DFT results

BaAgGa2Si [Imm2] by r²SCAN → average Bader volume of Ba 25.4 Å³, average Bader volume of Ag 22.0 Å³, average Bader volume of Ga 20.0 Å³, average Bader volume of Si 22.8 Å³